When Ta_Zr in ZrCdCSe in P3m1 (1 out of 9) is calculated with PBE, the lattice parameter a is 4.020 Å, the c-axis lattice parameter is 6.613 Å, the average distance from the dopant site to its nearest neighbor is 1.884 Å and the change in average atomic volume is -0.706 %.